Simulation summary

Crystal & Symmetry & Functional & Result \\
\hline
Ti$_4$Rh$_5$In & P4/mmm & r²SCAN & electrons per atom (filled shells, Ti 3d) 2.7; band centre from the Fermi level (filled shells, Ti 3d) -2.86 eV; electrons per atom (filled shells, Rh 4d) 8.3; band centre from the Fermi level (filled shells, Rh 4d) -3.43 eV; electrons per atom (filled shells, In 5s) 1.0; band centre from the Fermi level (filled shells, In 5s) -6.93 eV \\
CuPd2O4 & Fd-3m & r2SCAN+U & electrons per atom (filled shells, Cu 3d) 9.6; band centre from the Fermi level (filled shells, Cu 3d) -2.42 eV; electrons per atom (filled shells, Pd 4d) 8.1; band centre from the Fermi level (filled shells, Pd 4d) -4.61 eV; electrons per atom (filled shells, O 2p) 4.9; band centre from the Fermi level (filled shells, O 2p) -5.49 eV \\